DFT results

NiAl (Pm-3m), Zr on Ni's site by DFT (r2SCAN) (remark: not checked against measurements) -> Zr impurity formation energy, referenced to bulk Zr and bulk Ni 3.09 eV
WC (P6̄m2), vacancy-mediated Ni diffusion, occupying the W lattice site, associated with a missing W atom by DFT (r2SCAN) -> Bader charge on Ni at the saddle point 0.49 e, Ni magnetic moment at the saddle point 0.0 μ_B, saddle-point relaxation volume -1.8 Å³, shortest Ni-C interatomic distance at the saddle point 2.16 Å, shortest Ni-W interatomic distance at the saddle point 2.73 Å
gaseous Ru(O2CH)⁻, quintet, anion of: (formato)ruthenium by ωB97X-D3(BJ) -> zero-point vibrational energy (ZPVE) 0.612 eV, min. harmonic vib. freq. 135 cm-1, ω_max (harmonic) 2890 cm-1
otherwise clean Ge(001)-2×1 with an in-plane strain of −1.5%, reaction BH2* → BH* + H* (decomposition of an adsorbed fragment; the group's H moves to a surface Ge atom that is three or more bonds from its site, and its B atom bonds to a surface Ge atom that is two bonds from its site) at the two atoms of one dimer (Ge-BH2 and Ge-H), slab model with a 2.48 nm² lateral cell by rev-vdW-DF2//r²SCAN+rVV10 (remark: not checked against measurements; the surface rearranged as it relaxed) -> ΔEr to the product at the lowest-energy site found 0.77 eV
a-C:H with 36 at.% H (modeled as C₉₆H₅₄), one He atom, at the transition state in the bottleneck of one simulation cell, centered 1.68 Å from the nearest atom of the unperturbed glass, shortest contact He···H 1.77 Å by r²SCAN+rVV10 (remark: the glass is a bond-switching model) -> Bader atomic charge Q(He) -0.03 e, maximum displacement magnitude among the glass matrix atoms 0.12 Å, glass strain energy 0.05 eV
the gas-phase dissociative ionization e⁻ + AlMe(SH) → AlMe⁺ + SH + 2 e⁻ by CCSD(T)//ωB97X-D3(BJ) (remark: not checked against measurements) -> thermochemical reaction threshold ΔE(0 K) 10.36 eV
bare Mo(110), ordered monolayer of the phosphonic acid C8H19O3P (R-PO(OH)2 → RPO3* + H2, R = octyl) by optB88-vdW on rev-vdW-DF2 geometries (remark: not checked against measurements; a small difference, which magnifies errors) -> ΔE per added molecule (3.58 → 4.09 molecules/nm², ΔE < 0 favorable) -3.9 eV, ΔE per added molecule (4.09 → 4.77 molecules/nm², ΔE < 0 favorable) -3.8 eV
amorphous HfSiO4, reaction Hf-O + NH3 → Hf-NH2 + H-O of one molecule with one Hf-O bond, at one 2.11 Å bond picked as typical, with the attacked Hf bonded to 6 O, and the leaving O to 1 Si and 2 Hf at angles of 92° and 135° to the bond by PBE0-D3(BJ) on r²SCAN+rVV10 geometries (remark: not checked against measurements; a learned potential made the glass; the search is unsure in glasses with a metal) -> initial-state energy (molecule next to the bond) referenced to the free gas and the bare glass -0.40 eV
SiMe3(NEt2) adsorbed on bare W(110), coverage 0.88 per nm², intact by r²SCAN+rVV10 -> shortest interfacial N-W bond, adsorbate N to substrate W 2.58 Å, shortest interfacial H-W bond, adsorbate H to substrate W 2.20 Å, largest Si-N bond length change, adsorbed minus free molecule 0.097 Å, largest C-N bond length change, adsorbed minus free molecule 0.039 Å, largest C-H bond length change, adsorbed minus free molecule 0.027 Å
regular gallium-oxygen bond near the interface of amorphous Al₂O₃ on amorphous InGaZnO₄, 1.1 Å into the amorphous InGaZnO4 from interface 2, total charge 0, reaction: Ga-O + H2 → Ga-H + H-O by HISS (remark: one path at one site in one model; may include a change elsewhere in the stack; not checked against measurements) -> Ea (forward) 0.54 eV, Ea,rev 0.28 eV, energy of reaction (final minus initial state) 0.26 eV
Nb on Pt's site in free-standing monolayer 1T-PtSe2 by r²SCAN+rVV10 -> stable defect charge q (EF = midgap) 0.00 e
isolated Zn atom dissolved in a-SiOₓ of composition x = 1.5, +2 charge state, Fermi level at the middle of the gap, averaged over supercells using the most stable site in each by DD-PBE0 on r²SCAN geometries (remark: not checked against measurements; the glass is a bond-switching model) -> insertion energy relative to an isolated Zn atom 2.27 eV
gaseous Zr(C7H7)(C5H5) (C7H7 has SMILES C1=CC=C[CH-]C=C1), from the crystal with space group Pnma, 4 formula units per primitive cell by rev-vdW-DF2 -> permanent dipole moment 1.84 D, average Zr–C bond length 2.414 Å
a-Al₂O₃ slab with 7.2 surface OH per nm², MoCl5 adsorbed on a full inhibitor layer of butylsilane (bound by SiH3(nBu) + H* → SiC4H11* + H2; 2.7 per nm²), less one molecule per cell,, 1.11 nm² of surface per supercell by r²SCAN+rVV10 (remark: one patch of a glass that a learned potential made; the slab has a lower form) -> nearest-neighbor distance from the molecule's Cl to surface H 2.43 Å, nearest-neighbor distance from the molecule's Mo to surface O 2.17 Å, Mo height of the precursor above the pristine layer's top heavy atom -0.3 Å, adsorbate net charge from Bader analysis -0.16 e
5-fold site of α-AlF₃(011̄2), ligand transfer F* + BBr3 → Br* + BFBr2, which hands Br to a top Al atom (originally bonded to 5 F), periodic surface cell, 1.92 nm² in area by ωB97M-V//r²SCAN+rVV10 (remark: not checked against measurements) -> pre-reaction adsorption energy, negative for a bound state -1.13 eV, energy of the adsorbed products relative to the separated reactants, before desorption -1.39 eV
wurtzite-phase Al₀.₇₅Sc₀.₂₅N in which phosphorus occupies 2.08% of the anion positions, stress-free, Al₃₆Sc₁₂PN₄₇ SQS supercell, one configuration, monodomain by DFT (PBEsol) (remark: not checked against measurements) -> e33 2.32 C/m2, e31 -0.72 C/m2, e15 -0.26 C/m2, e31,f -1.98 C/m2
gas-phase reaction ZnMe(NEtMe) → Zn(NEtMe) + Me by r²SCAN-D4//PBE0-D3(BJ) (remark: the same calculation in ωB97M-V missed its lab check) -> DH_298 (bond dissociation enthalpy) 295.0 kJ/mol
otherwise clean Si(001)-2×1 with one P atom substituted at the nearest equivalent top-layer site that is not bonded to the site, reaction PH2* → PH* + H* (decomposition of an adsorbed fragment; the group's H moves to a surface Si atom that is two bonds from its site, and its P atom bonds to a surface Si atom that is bonded to its site) at the two atoms of one dimer (Si-PH2 and Si-H), slab model with a 2.36 nm² lateral cell by r²SCAN+rVV10 (remark: a bare dimer is flat rather than buckled in some state; its electronic state is in doubt) -> H-Si bond length of the newly formed bond in the product 1.49 Å, P-Si bond length of the newly formed bond in the product 2.27 Å
monocation [In(C₈H₅O₄)(OH)(H₂O)₄]⁺ in water solution, octahedral, singlet, ligand bound by 1 carboxyl O, protonated at carboxyl O; ligand, in any protonation state: phthalate by ωB97M-V/SMD//B3LYP-D4 with no outer waters -> WBI(In–O_carboxyl) 0.37, In-OH bond order (Wiberg) 0.61, minimum indium–water Wiberg bond index 0.27, maximum indium–water bond order (Wiberg) 0.30
Hf₂Si₂O₅N₂ in non-crystalline form, reaction Si-N + H2O → Si-OH + H-N of one molecule with one Si-N bond, for one typical Si–N bond of length 1.69 Å, Si bound to 2 O and 2 N, departing N bound to 3 Si, Si–N–Si angles of 120° and 151° to this bond by PBE0-D3(BJ) on r²SCAN+rVV10 geometries (remark: barely checked against measurements; a learned potential made the glass; other bonds change too; probably about 0.2 eV too low, to judge by coupled cluster on molecules; the search is unsure in glasses with a metal; the attacked bond doesn't fully break) -> TS energy (relative to the isolated molecule and bare glass) 1.62 eV
N on O's site in amorphous InGaZnO4, at an O site originally bonded to Ga at 1.86 Å, In at 2.17 Å, Zn at 2.18 Å, Zn at 2.19 Å by DFT (r2SCAN) (remark: a learned potential made the glass; not checked against measurements, and a related check on crystals missed; one site in one model) -> transition level ε(+/-) measured from the VBM 1.09 eV
the reaction Co(CO)(NO)* → Co(NO)* + CO* on Al/Co-terminated CoAl(110) by optB88-vdW//rev-vdW-DF2 (remark: the same calculation in rev-vdW-DF2 missed its lab check) -> activation energy (Ea) relative to the adsorbed reactant state 0.28 eV
SiH₃F on Si-terminated RhSi(011) (MnP prototype, axes b < a < c) by detailed balance with unit sticking on rev-vdW-DF2 (remark: this method missed its lab check on binding energies; some starts fell apart, so it may be short-lived) -> log10 of the rate constant for desorption in s⁻¹ at 200 °C 9.6, log10 of the rate constant for desorption in s⁻¹ at 300 °C 10.8, log10 of the rate constant for desorption in s⁻¹ at 400 °C 11.6
interstitial N atom in a stack of amorphous Al₂O₃ between two Mo(110) electrodes, with 6.2 excess O atoms per nm², 1.3 Å from the terminating plane of the electrode at interface 1, density per area 8.9×10¹³ cm⁻² by DFT (r2SCAN) (remark: one site in one model; the defect moves or rebonds away from this site) -> change in the electrode's Bader electron count caused by the defect -1.19, shortest bond length of the N atom, to Al 1.87 Å, Bader partial charge of N -1.57 e